With LDA+U, we obtain for Ti3Pb2O8 (110) (C2/m) (d_slab = 5.3 Å) (remark: doubtful: it includes the strain energy of another functional's geometry) a surface energy σ of 0.90 J/m^2.